At the ωB97M-V/SMD//B3LYP-D4 with 12 explicit outer waters and a learned potential's vibrations level, the aqueous conversion of [Ga(CH3N5)(OH)2(H2O)3]⁺ (octahedral, singlet, ligand bound by 1 ring N, protonated at ring N) to [Ga(CH3N5)(OH)2(H2O)2]⁺ (trigonal bipyramidal, singlet, ligand bound by 1 ring N, protonated at ring N) (balanced by liquid water; ligand, in any protonation state: 5-aminotetrazolate) (remark: not checked against measurements; unsure by about 10 kJ/mol) shows a standard Gibbs energy change at 25 °C of 21.0 kJ/mol.

At the r2SCAN ΔSCF on r2SCAN+rVV10 geometries level, a C atom (bonded to 3 H and C; one of 4 alike) of intact adsorbed SiH3(NiPr2) on clean TiN(100) (surface coverage 0.86 nm⁻²) (remark: not checked against measurements) shows an initial-state C 1s CLS vs C bonded to 3 H and C in SiH3(NiPr2)(g), with the adsorbate-free surface work function Φ added of -0.02 eV.

At the one-shot HSE06 on r2SCAN+rVV10 orbitals and geometries level, a freestanding (001)-oriented monoclinic HfO2 (P21/c) thin film with a thickness of 6 cation layers (+1.5% in-plane biaxial strain, unpassivated) (remark: not checked against measurements) shows a specific surface energy (mean of both faces, relative to the equally strained crystal) of 1.65 J m-2, a total energy minus that of the strain-free bulk P21/c structure of 488.0 meV per cation and an energy of the equally strained parent crystal relative to the unstrained bulk monoclinic (P21/c) phase of 21.3 meV per cation.

At the r2SCAN+rVV10 level, interfacial S in the Ir(111)/two-layer graphene coincidence supercell (one solute atom in 0.83 nm², cells matched 13:16 at the surfaces, in-plane twist 13.9°, graphene strains -0.5% and -0.5%) (remark: not checked against measurements; an idealized interface, with no sites tried inside the graphene) shows a solute segregation energy to the free Ir fracture surface relative to a substitutional site in bulk Ir (negative if bound) of -5.12 eV.

According to r2SCAN, a Zn atom (bonded to 4 O; 3.54 Å from the defect) at interstitial H (charge +1; as a hydroxyl; nearest metals Zn at 2.6 Å, Ga at 2.6 Å, Zn at 2.7 Å, In at 2.8 Å and In at 3.2 Å) in amorphous InGaZnO4 (cooled at 3 K/ps) (remark: such values missed their lab check; a learned potential made the glass; includes a lasting rearrangement of the glass) has a C_Q(⁶⁷Zn) of -13.1 MHz and an EFG asymmetry parameter η of 0.16.

At the r2SCAN ΔSCF level, Si replacing Al in alpha-Al2O3 (R-3c) (charge -1, atom: Si with 3 O at 1.72 Å, part of the defect) (remark: such values missed their lab check; the frozen core may make Si's shifts 10 to 20% too large) shows a Si 2p BE shift referenced to the silicon-on-aluminum defect with charge +1 of -3.47 eV, an initial-state contribution to the Si 2p core-level shift relative to substitutional Si on the Al site in charge state +1 of -3.41 eV and a final-state component of the Si 2p CLS (vs. Si_Al with q = +1) of -0.06 eV.

According to r2SCAN-D4//ωB97X-D3(BJ), the gas-phase ligand exchange SiCl(CH3)3 + Si2H6 → SiH(CH3)3 + SiH3SiH2Cl (remark: not checked against measurements) has a H(TS) − H(separated reactants) at 298 K on the singlet (S = 0) surface of 178.0 kJ/mol.

At the DD-PBE0 level, O interstitial in amorphous In-Ga-O (In:Ga = 1:1) (remark: a learned potential made the glass; not checked against measurements, and a related check on crystals missed) shows a SD of the (0/-2) CTL over sites of 0.18 eV and an intersite standard deviation of the height of the (0/-2) level above the top of the valence band of 0.18 eV.

According to HSE06 on r2SCAN geometries, an O atom (neighbours Ga at 1.84 Å (which has 4 O), Zn at 2.06 Å (4 O), In at 2.25 Å (6 O); 2.88 Å from the defect) at interstitial H (charge 0; as H on metal; nearest metals Zn at 1.6 Å, Ga at 2.6 Å, Zn at 3.2 Å, Ga at 3.4 Å and In at 3.4 Å) in In-Ga-Zn oxide (amorphous, 1:2:1 metal atomic ratio) (remark: a learned potential made the glass; the structure isn't a minimum in HSE06; this form is never the stable one in HSE06) has an isotropic hyperfine interaction constant of the ¹⁷O nucleus of -26.9 MHz, a principal ¹⁷O hyperfine coupling constant of smallest magnitude of -12.8 MHz, an intermediate-magnitude ¹⁷O A-tensor principal component of -13.1 MHz and a principal ¹⁷O hyperfine coupling constant of largest magnitude of -54.6 MHz.

At the transition-state theory on r2SCAN+rVV10 level, the reaction Si-CH3 + HF → Si-F + CH4 of one molecule with one Si-CH3 bond in organosilica glass (SiCOH) with Si:CH3 = 3:1 (model composition Si30C10O55H30) (attack at the Si of one SiO3C1 unit, 1.84 Å bond picked for low saddle-point energy, leaving C attached to 3 H and 1 Si at 110°, 111° and 112° to this bond) (remark: not checked against measurements; the glass is a bond-switching model; may be several orders of magnitude too high; no tunnelling or back reaction) shows a log10 of the reaction rate constant k in s⁻¹ at 25 °C, starting from the molecular precursor state beside the bond of -14.1 and a log10 per-bond rate (s⁻¹, equilibrated with 1 bar of gas, 25 °C) of -14.6.

According to r2SCAN-D4//ωB97X-D3(BJ), the gas-phase DEA reaction MgH(NH2) + e⁻ → Mg(NH2)⁻ + H (remark: not checked against measurements) has an E_th (thermochemical, 0 K) of 1.94 eV.

At the r2SCAN+rVV10 level, wurtzite GaN with Zn on 16.7% of the cation sites and Zr on 16.7% of the cation sites ((0001) film at 0% biaxial strain, one quasi-random Ga32Zn8Zr8N48 cell, single domain) (remark: not checked against measurements) shows an e33 piezoelectric coefficient of 1.78 C/m2, an e31 piezoelectric coefficient of -0.53 C/m2, an e15 piezoelectric coefficient of -0.29 C/m2 and a clamped-film piezoelectric coefficient e31,f of -1.30 C/m2.

At the r2SCAN-D4//ωB97X-D3(BJ) level, the gas-phase dissociative electron attachment e⁻ + MoOCl4 → MoOCl3⁻ + Cl (remark: not checked against measurements) shows an E_th (thermochemical, 0 K) of -0.48 eV.

At the B2GP-PLYP-D3(BJ)//ωB97X-D3(BJ) level, the gas-phase dissociative ionization e⁻ + SnCl3(NSi2H6) → SnCl3⁺ + NSi2H6 + 2 e⁻ (remark: not checked against measurements) shows an E_th (thermochemical, 0 K) of 12.13 eV.

At the r2SCAN+rVV10 level, a free-standing (001) film of 3 cation layers cut from polar orthorhombic (Pca21) ZrO2 (polar axis c, 1×2 cell, with 1 × (O²⁻ added on the positive face and O²⁻ taken off on the negative face) per 53 Å² cell) (remark: not checked against measurements) shows an energy of the uncleaved crystal above the bulk monoclinic phase (space group P21/c) of 34.8 meV per cation.

According to scalar-relativistic ωB97M-V, an isolated O⁰–Pd⁰ atom pair (lowest-energy electronic solution found, head-on encounter, energy as E_CM) (remark: not checked against measurements) has a distance of closest approach at 1000 eV of 0.4509 Å and a distance of closest approach at 3000 eV of 0.293 Å.